The reaction O-In(NMe2)2* + NH3 → O-In(NH2)(NMe2)* + HNMe2 (co-reactant's ligand exchange; following O-H* + In(NMe2)3 → O-In(NMe2)2* + HNMe2; the grafted In is bonded to one O and one OH of the surface) on α-cristobalite SiO2(101) with 4.9 single silanols per nm² (1.63 nm² cell) was studied in RPBE//r2SCAN+rVV10 (remark: not checked against measurements; the starting surface has a lower form), where its reactant adsorption energy (negative if bound) equals -0.36 eV, its E_rxn (non-interacting reactants to non-interacting products) equals 0.28 eV, its E(separated products) − E(separated reactants) at the best site found equals -0.29 eV, its reaction energy from isolated reactants to adsorbed products (before desorption) equals -0.47 eV and its E_des of the gas-phase product equals 0.75 eV.
The reaction H(g) → H(surface) on clean ZrN(100) surface after uptake of 1.2 H atoms/nm² (0.84 nm² cell) was studied in r2SCAN+rVV10 (remark: not checked against measurements), where its avg. reaction energy, zero to current coverage equals -2.61 eV.
Within HSE06//r2SCAN+rVV10, the removal of one surface atom as NH3(g) on GaN(101̄0) terminated by one NH₂ per top Ga and one H per top N, loaded with 2.0 HCl/nm² (0.99 nm² cell) (remark: not checked against measurements; an upper bound) is found to have a ΔE_rem (minimum over sites found, any ligands supplied by the surface) of 0.83 eV.
Within RPBE//r2SCAN+rVV10, the removal of one surface atom as SiO(g) on initially bare Si0.5Ge0.5(100), with buckled dimers (p(2×2)), after adsorbing 0.8 O per nm² (1.23 nm² cell) (remark: not checked against measurements; a rebuilt layer, which a real surface needn't reach; an upper bound; one random arrangement of the alloy) is found to have a ΔE_rem (minimum over sites found, any ligands supplied by the surface) of 2.76 eV.
Within r2SCAN+rVV10, an N atom (in C6H18N3Ti; bonded to 2 C and Ti, and to In of the surface; one of 2 alike) of the adsorbed product of the step O-H* + Ti(NMe2)4 → O-Ti(NMe2)3* + HNMe2 on hydroxylated bixbyite In2O3(111), with 3.4 bridging OH per nm² (coverage 0.56 per nm²) (remark: the product may have lower forms) is found to have an interatomic distance between bonded N and C atoms of 1.47 Å, an interatomic distance between bonded N and Ti atoms of 2.01 Å, a N–In bond length to the surface of 2.42 Å and a height above the topmost non-hydrogen atom of the adsorbate-free surface of 1.3 Å.
Within HSE06 on r2SCAN+rVV10 geometries, polar o-HfO₂ co-doped on the cation sublattice with Sr (3.12%) and Mo (3.12%) (stress-free, one quasi-random Hf30SrMoO64 cell) (remark: not checked against measurements) is found to have a calculated band gap E_g (counting any defect levels) of 2.99 eV.
the cleavage of the Ti–O bond by aqueous OH⁻ in the Ti(OH)₃-OTi(OH)₃ cluster model of TiO₂ (6 further explicit waters, etchant at 1 mol/L, hydrolysis) was studied in LC-ωPBE-D3(BJ)/SMD//B3LYP-D4 (remark: this method missed its lab check; includes the metal's uptake of water; the metal may hold too few waters; forms with a further bridge, which can be much lower, were left out), where its free energy of the pre-reaction complex with respect to the isolated reactants at 25 °C equals -48.2 kJ/mol, its Gibbs energy of activation Δ‡G from separated reactants (titanium–oxygen bond cleavage, T = 25 °C) equals -9.7 kJ/mol and its relative Gibbs energy of the post-reaction complex (25 °C, separated reactants as zero) equals -22.9 kJ/mol.
Within r2SCAN, diffusion of interstitial chlorine in hexagonal tungsten carbide (WC) [No. 187] (at rest Cl takes a site of C and pushes that atom out, at the highest saddle for diffusion in three dimensions, Cl next to 4 C and 4 W) is found to have a lower Cl vibrational frequency ħω normal to the jump path in a rigid host lattice of 60 meV and an energy ħω of the higher of the two Cl modes transverse to the diffusion path (frozen lattice) of 78 meV.
Within rev-vdW-DF2//r2SCAN+rVV10, the removal of one surface atom as C(g) on diamond(100)-(2×1), with one H on each dimer atom, after adsorbing 15.8 O per nm² (1.01 nm² cell) (remark: not checked against measurements; an upper bound) is found to have a ΔE_rem (minimum over sites found, any ligands supplied by the surface) of 9.69 eV.
CH₂CHCH(ads) → C₂H₂(ads) + CH₂(ads) on NiSi₂(111) (Si termination, Si precoverage 15.6 nm⁻²) (1.15 nm² cell) was studied in optB88-vdW//rev-vdW-DF2 (remark: the same calculation in rev-vdW-DF2 missed its lab check on clean surfaces' barriers; the barrier may be too high, as the path starts above the reactants' lowest state; the surface itself rearranges), where its transition-state destabilisation relative to the clean surface, both energies referenced to the gas (positive = less stable) equals -0.33 eV.
Within HSE06-D3(BJ)//r2SCAN+rVV10, the ligand transfer F* + HCOOH → HCOO* + HF, which hands HCOO to a top Mg atom (originally bonded to 5 F) on (110)-oriented MgF₂ surface (1.58 nm² cell) (remark: r2SCAN+rVV10 missed its lab check on barriers; a lower path may exist) is found to have an intrinsic barrier from the adsorbed state of 1.29 eV, a transition-state energy relative to the separated reactants of -0.21 eV, a reverse barrier from the adsorbed products of 1.31 eV and an overall barrier including desorption (largest rise from any state to a later one) of 1.29 eV.
Within r2SCAN, an O atom (bonded to 3 In and 1 Zn; 3.58 Å from the defect) at interstitial H (charge -1; as H on metal; nearest metals In at 1.8 Å, Zn at 2.7 Å, In at 2.8 Å, Zn at 2.9 Å and Zn at 2.9 Å) in amorphous In-Zn oxide (In:Zn = 1:5) (remark: not checked against measurements; a learned potential made the glass; usually not the lowest form at this charge; includes a lasting rearrangement of the glass; without the cell's charged background, about 0.2 eV higher per unit of positive charge; with the core hole its sign may differ) is found to have an initial-state ΔBE(O 1s) vs. the O mean in the defect-free film of 0.47 eV and an initial-state contribution to the O 1s binding energy shift, referenced to the same atom with no defect present of 0.14 eV.
Within B3LYP-D4/C-PCM, the third transition state in the aqueous cleavage of the Si-C bond of SiF3-CH2Cl (a cluster model of a low-k film, as made or after a plasma) by F⁻ (3 further explicit waters, etchant at 1 mol/L, associative path; at this point: Si-C breaks and H transfer) is found to have a length of the Si–C bond to the leaving group of 2.338 Å and a magnitude of the imaginary wavenumber of 1495 1/cm.
Within ωB97M-V/C-PCM//B3LYP-D4, the aqueous oxidation of the Si-H bond of Si(OSiH3)(SiH3)2-H (a cluster model of silicon's native oxide) by peracetic acid with HF (3 further explicit waters, etchant at 1 mol/L, its parts already together, multistep oxidation) (remark: this method missed its lab check) is found to have an activation free energy at 25 °C (largest rise from the reactants or any earlier minimum) of 120.3 kJ/mol and a base-10 logarithm of the per-bond Eyring rate in s⁻¹ at 25 °C and a pre-associated etchant concentration of 1 mol L⁻¹ of -8.3.
Within r2SCAN, the (N_Se + N_Se) complex in 2H-tungsten diselenide (2H polytype, at the measured lattice, charge 0, Cs symmetry, local vibrational mode: the 8th highest of 8, mostly of atoms other than the defect's N and N, in a phonon gap) is found to have a greater of the fractional contributions to the mode kinetic energy from the 2 W neighbours 2.00 Å away from the N of the defect of 0.16, a fraction of the mode's kinetic energy on a W atom 2.02 Å from the defect's N atom (largest fraction among 3 such atoms) of 0.13, a 2nd highest kinetic energy distribution (KED) fraction among the 3 tungsten atoms 2.02 Å from the defect's nitrogen of 0.13, a 3rd largest fractional contribution to the mode kinetic energy among the 3 W neighbors 2.02 Å away from the N of the defect of 0.08, a lesser of the fractional contributions to the mode kinetic energy from the 2 W neighbours 2.00 Å away from the N of the defect of 0.07 and a modal KE fraction (nearby Se, maximum of 3 values) of 0.06.
gaseous PMe2(SiMe3) (name: dimethyl(trimethylsilyl)phosphine) was studied in binary-encounter-Bethe (BEB) theory on Hartree-Fock orbitals with an ωB97M-V threshold (remark: not checked against measurements), where its total electron impact ionisation cross-section at 70 eV equals 21.7 Å², its total electron impact ionisation cross-section at 100 eV equals 20.7 Å², its total electron impact ionisation cross-section at 200 eV equals 15.9 Å², its total electron impact ionisation cross-section at 500 eV equals 9.10 Å² and its total electron impact ionisation cross-section at 1000 eV equals 5.46 Å².
F on O's site next to a vacancy of Ga in beta-Ga2O3 [C2/m] (on the Ga site with 4 O neighbours at a mean 1.84 Å and the O site with 3 Ga neighbours at a mean 1.91 Å, net spin 2 μB at charge 0 and 1 μB at charge -1) was studied in DD-r2SCAN (remark: the carrier changes its orbital on the way; such barriers missed their lab check, and real ones can be far lower), where its electron capture barrier from Marcus theory (initial charge state 0) equals 0.84 eV.
the reaction cyclo[CH(SiCl)CHCHCHCH]* → (Cp)* + SiCl* on Si/Ti-terminated Ti₅Si₃(0001) was studied in rev-vdW-DF2 (remark: this method missed its lab check; the program warned about an electronic state; only an estimate, as no saddle converged), where its energy barrier for the surface reaction from the adsorbed initial state equals 0.03 eV.
gaseous YOCl (name: chlorooxoyttrium) was studied in binary-encounter-Bethe (BEB) theory on G0W0 levels//ωB97X-D3(BJ) (remark: not checked against measurements), where its peak electron-impact TICS equals 11.0 Å² and its electron energy at the ionization cross section maximum equals 70 eV.
the gas-phase ion-pair formation e⁻ + SiCl2(NMe2)2 → SiCl(NMe2)2⁺ + Cl⁻ + e⁻ was studied in CCSD(T)//ωB97X-D3(BJ) (remark: not checked against measurements), where its 0 K thermochemical limit for the reaction equals 7.14 eV.
The (Al_Y + N_O) complex in bixbyite yttrium oxide (charge +2, C1 symmetry, local vibrational mode: the 2nd highest of 5, shared by the defect's Al and N) was studied in r2SCAN (remark: its lab check passed, but had no case like this), where its ν_harm equals 725 1/cm, its ν̃_harm (¹⁴N → ¹⁵N at the defect's N) equals 720 1/cm and its harmonic wavenumber after ¹⁶O → ¹⁸O isotopic substitution of one oxygen atom 1.78 Å from the defect's aluminum equals 715 1/cm.
The substitutional Mn-Mn pair on Mo sites in cubic molybdenum (Mo) [No. 229] (108-site supercell, 2.78 Å apart, on lattice sites 2.73 Å apart, sharing no host neighbours, parallel moments) was studied in RPBE on rescaled r2SCAN geometries (remark: the same calculation in r2SCAN missed its lab check on indium's pairs in Cu and Ag; the functionals find different magnetic states), where its pair binding energy (positive when binding is favorable) equals 0.079 eV.
Pb dopant on the Ge lattice site at the Shockley partial with 90° between its line and Burgers vector in cubic germanium (Ge) [No. 227] (Burgers vector 1/6⟨112⟩, line along ⟨110⟩, glide plane (111), core structure: glide set, with the double-period reconstruction, one defect per 16.1 Å of line) was studied in r2SCAN, where its nearest-neighbor distance of Pb in bulk, q = 0 equals 2.64 Å, its net charge on the lead atom from Löwdin population analysis, for the bulk defect with total charge 0 equals 0.17 e and its bulk defect relaxation volume (q = 0) equals 15.2 Å^3.
Within DLPNO-CCSD(T)/CBS//B3LYP-D4 plus ωB97M-V/SMD solvation, the aqueous reaction between the HF₂⁻ anion and SiH(SiH₃)₂-H (a cluster analogue of silicon) that breaks the Si–H bond (1 further explicit water, etchant at 1 mol/L, associative path) (remark: this method missed its lab check; no saddle was found, so a constrained structure stands in for it; with so few waters the separated reactants lie too high, so the etchant seems too reactive) is found to have a free energy of the Si–H cleavage/H-transfer transition state TS2 at 25 °C relative to the reactants at infinite separation of 92.4 kJ/mol.